compound & symmetry & system & functional & remark & result \\
\hline
cubic Ba$_{4}$Sb$_{3}$ & I$\bar{4}$3d, #220 & neutral native Sb interstitial, 28-atom host supercell & rSCAN & - & mean density of states in a window of roughly ±0.4 eV centred on E$_{F}$ 0.465 states/eV per atom \\
hexagonal ZrNiGe & P6$_{3}$mc, #186 & - & HSEsol & - & calculated bandgap 0.0 eV \\
tetragonal Ta$_{3}$W$_{2}$ & I4/mmm, #139 & neutral interstitial H, in the tungsten-rich limit, using a cell of 25 atoms & DFT-PBEsol & - & formation energy E$_{f}$ -0.4 eV \\
hexagonal NiAg$_{2}$Al$_{3}$ & P$\bar{6}$m2, #187 & neutral native Al interstitial, 24 atoms per supercell, pure elements as reference & DFT (LDA) & doubtful: it includes the strain energy of another functional's geometry & formation energy E$_{f}$ 0.9 eV \\
Ni2AuSn2Sb2 & R-3m & - & SevenNet-0 (machine-learned potential) & - & arithmetic mean of the Voigt and Reuss shear moduli 14.47 GPa; E$_{VRH}$ 41.00 GPa; elastic tensor component C$_{11}$ 109.7 GPa; elastic tensor component C$_{12}$ 73.07 GPa; elastic tensor component C$_{13}$ 70.51 GPa; elastic tensor component C$_{33}$ 96.10 GPa \\
trigonal CsMgTlCl$_{6}$ & P312, #149 & S dopant on a Cl site, 1 of 18 replaced & N12 & - & total magnetization of the cell 1 μB; highest spin magnetic moment among all atomic sites 0.569 μB \\
orthorhombic GdZn$_{2}$Al$_{2}$ & Fmmm, #69 & - & DFT-r2SCAN & - & net magnetization 1.4 μB/atom \\
tetragonal HfCuAl$_{5}$ & P4/mmm, #123 & neutral vacant Hf site, 28 atoms per supercell, pure elements as reference & r2SCAN-L & doubtful: it includes the strain energy of another functional's geometry & formation energy E$_{f}$ 0.9 eV \\